Computed values

Formula & Symmetry & System & Method & Remark & Result \\
\hline
the aqueous cleavage of the Si-Si bond of SiF3-Si(OH)3 (a cluster model of silicon) by OH⁻ & - & 3 further explicit waters, etchant at 1 mol/L, associative path & r²SCAN-D4/SMD//B3LYP-D4 & this method missed its lab check & Gibbs energy barrier at 25 °C (largest rise from the reactants or any minimum reached first) 95.6 kJ/mol; log10 of the Eyring rate per bond in s⁻¹ (25 °C, 1 mol/L of etchant) -3.9 \\
HfB2 & P6/mmm & Ca on Hf's site, rich limits set by the pure elements or spontaneous vacancies, ignoring other compounds & optB86b-vdW on r²SCAN geometries & not checked against measurements; may not be converged with the cell's size & solution energy (Hf-rich, Ca from bulk Ca) 2.29 eV; solution energy (B-rich, Ca from bulk Ca) -0.83 eV \\
amorphous InGaZnO4 with 6.9 OH per nm² & - & band of the O-H stretch of hydrogen-bonded OH bonded to Ga and In (one mode per cell) at the reacting site before the step O-ZrCl3* + H2O → O-ZrCl2(OH)* + HCl (earlier: ZrCl4 binds at O-H and loses Cl as HCl), 1.2 nm² cell & r²SCAN+rVV10 & one small patch, and a learned potential made the glass; other bonds also changed, which the equation doesn't show & mean length of the stretching bonds 0.982 Å; Cartesian force constant between the bond's two atoms (along the bond) 39.9 eV/Å²; hydrogen-bond length from H to O 1.77 Å \\
a-Ga-Zn-O (cation ratio Ga:Zn = 2:1) & - & Ga atom (bonded to 4 O; 3.31 Å from the defect) at an O vacancy (charge 0; the missing O was bonded to 2 Ga and 1 Zn; nearest metals Ga at 1.4 Å, Ga at 1.6 Å, Zn at 2.4 Å, Ga at 3.1 Å and Ga at 3.3 Å) & r²SCAN & not checked against measurements; a learned potential made the glass; with the core hole its sign may differ & initial-state Ga 1s binding-energy shift (relative to its element's mean in the defect-free film) 0.39 eV; initial-state Ga 1s binding-energy shift (relative to the same atom without the defect) -0.19 eV \\